Computed values

When N on O's site in α-Al2O3 (R-3c) (net spin 1 μB at charge 0 and 0 μB at charge -1) is calculated with DFT (r2SCAN) (remark: such values missed their lab check), the structural relaxation energy of the q = 0 state from the atomic positions of the q = -1 state is 1.38 eV, the Huang-Rhys parameter for charge state 0, from the relaxed geometry of charge state -1 is 19, the effective vibrational quantum ħΩ at charge 0 along the generalized coordinate Q between charge states 0 and -1 is 65 meV, the structural relaxation energy of the q = -1 state from the atomic positions of the q = 0 state is 1.47 eV, the Huang-Rhys parameter for charge state -1, from the relaxed geometry of charge state 0 is 19 and the effective vibrational quantum ħΩ at charge -1 along the generalized coordinate Q between charge states 0 and -1 is 68 meV.
When an intermediate complex in the gas-phase oxidative addition reaction of Mo(CO)5 with HBr yielding MoHBr(CO)5 (singlet state, old and new bonds both present) is calculated with r2SCAN-D4//ωB97X-D3(BJ) (ωB97X-V for some structures) (remark: not checked against measurements), the enthalpy change from the free reactants at 298 K is -49.0 kJ mol⁻¹.
When Ru on Al's site in luzonite Ga3AlAs4 (P-43m) (an ordered alloy, with the pure elements as reservoirs) is calculated with rev-vdW-DF2 with HSE06 band edges (remark: not checked against measurements), the defect formation energy with E_F halfway between the VBM and CBM is 2.62 eV and the most stable charge state with the Fermi level at midgap is 1 e.
We ran DFT (r2SCAN) on an O vacancy near an interface of the Al2O3/SiO2/Si(001) stack (interface 3, second contact of SiO2 with Al2O3, 2.2 Å into a-SiO2, Al/Si coordination 1/1) (remark: one site in one model; one charge is only metastable; the same calculation in HSE06 missed its lab check) and found that its defect level (+1/0) above E_V of silicon is -1.48 eV.
When an O atom (of a hydroxyl; neighbours Ga at 1.92 Å (which has 5 O), Ga at 1.96 Å (3 O); H at 0.976 Å; 0.98 Å from the defect) at interstitial H (charge -1; as a hydroxyl; nearest metals Ga at 2.4 Å, Ga at 2.5 Å, Ga at 2.7 Å, Ga at 2.9 Å and Ga at 3.2 Å) in Ga2O3 in the amorphous state is calculated with r2SCAN ΔSCF (remark: a learned potential made the glass; metals trap two of the electrons; includes a lasting rearrangement of the glass; without the cell's charged background, about 0.2 eV higher per unit of positive charge), the O 1s core-level shift (CLS) from the mean O binding energy in the pristine film is 1.05 eV.
When the band of the Hf-O stretch of OH bonded to Hf (the highest in wavenumber of 3 such; one mode per cell) at the reacting site before the step Hf-O-H* + AlMe3 → Hf-O-AlMe2* + CH4 (earlier: HfCl4 binds at O-H and loses Cl as HCl, then H2O replaces the grafted group's Cl with OH, releasing HCl (three times)) on OH-terminated α-cristobalite SiO2(101) with 4.9 single Si-OH groups per nm² (computational cell 1.6 nm² in area) is calculated with r2SCAN+rVV10, the mean bond length ⟨r⟩ of the stretching bonds is 1.917 Å and the bond-projected interatomic force constant in Cartesian coordinates is 25.1 eV/Å².
We ran LDA on r2SCAN+rVV10 geometries on a zero-bias MIM junction of FE Hf0.5Zr0.5O2(111) (Pca2_1) with Ru(0001) on both sides (6 cation planes thick, ordered alloy, hcp Ru strained to fit the film, abrupt single-domain model, polarization counted from cubic fluorite, with Zn in place of all the outermost cations and 1 O removed for each outermost cation at its top interface) (remark: not checked against measurements) and found that its Φ_Bn(P↑) − Φ_Bn(P↓), averaged over both interfaces is -0.20 eV and its E_up − E_down per unit area is -0.39 J/m2.
We ran LAK on r2SCAN geometries on an O atom (bonded to 3 In and 1 Ga; 3.49 Å from the defect) at interstitial H (charge -1; as a hydroxyl; nearest metals Ga at 2.3 Å, Ga at 2.6 Å, In at 2.6 Å, Ga at 2.6 Å and In at 2.7 Å) in amorphous indium-gallium oxide (1:1 In:Ga) (remark: such values missed their lab check; a learned potential made the glass; metals trap two of the electrons, and in HSE06 such forms are almost never as stable as charge +1; includes a lasting rearrangement of the glass) and found that its oxygen-17 quadrupolar coupling C_Q is 1.86 MHz.
When the elementary step NH3* + * → NH2* + H* on NiAl(100) with Al termination is calculated with rev-vdW-DF2 (remark: this method missed its lab check), the transition-state energy relative to the adsorbed reactant is 0.83 eV and the E_a,app (from the gas-phase reactant) is -0.47 eV.
When wurtzite GaN alloyed with Mg and Ge at 12.5% and 12.5% of the cation sites, respectively (zero stress, one Ga36Mg6Ge6N48 SQS supercell, coherent switching path through the planar layered-hexagonal structure) is calculated with r2SCAN+rVV10, the saddle-point volume per cation site is 22.13 Å3, the c/a ratio in the transition-state geometry is 1.381 and the calculated electronic band gap (at the transition state) is 1.54 eV.
We ran HSE06 on r2SCAN geometries on an O atom (bonded to 2 In and 1 Ga; 3.26 Å from the defect) at an O vacancy holding one H (charge -1; as H on metal; the missing O was bonded to 2 In and 2 Ga; nearest metals In at 1.9 Å, Ga at 1.9 Å, Ga at 2.1 Å, In at 2.6 Å and Ga at 3.5 Å) in amorphous In-Ga oxide (In:Ga = 2:1) (remark: such values missed their lab check; a learned potential made the glass; metals trap two of the electrons, and in HSE06 such forms are almost never as stable as charge +1) and found that its oxygen-17 quadrupolar coupling C_Q is 5.90 MHz.
We ran PBE0-D3(BJ) on r2SCAN+rVV10 geometries on the reaction Si-Si + NH3 → Si-NH2 + H-Si of one molecule with one Si-Si bond in silicon-rich hydrogenated amorphous silicon nitride (SiN:H) with 13% H (modelled as Si52N56H16) (at one 2.36 Å bond picked as typical, with the attacked Si bonded to 1 H, 2 N and 1 Si, and the leaving Si to 3 N and 1 Si at angles of 104°, 107° and 116° to the bond) (remark: the glass is a bond-switching model) and found that its calculated E_LUMO − E_HOMO at Γ for the starting cell without the molecule is 4.08 eV, its calculated Γ-point electronic gap of the cell in the initial state (molecule in place, not yet reacted) is 4.02 eV, its calculated Γ-point band gap of the cell at the transition state is 3.51 eV and its calculated band gap E_g of the simulation cell (Γ point, product) is 4.06 eV.